As2BNi8 [C2/m] | DFT-r2SCAN | main component V_zz of the EFG tensor at B 0.82 ×10²¹ V/m² | asymmetry parameter of the electric field gradient at B 0.25 | modulus of the boron nuclear quadrupole coupling e²Qq/h 0.803 MHz | highest ν_NQR(B) 0.406 MHz | main component V_zz of the EFG tensor at As 3.55 ×10²¹ V/m² | asymmetry parameter of the electric field gradient at As 0.47
I6MgU [C2/c] | r2SCAN+rVV10 | main component V_zz of the EFG tensor at Mg -0.111 ×10²¹ V/m² | asymmetry parameter of the electric field gradient at Mg 0.08 | modulus of the magnesium nuclear quadrupole coupling e²Qq/h 0.535 MHz | highest ν_NQR(Mg) 0.160 MHz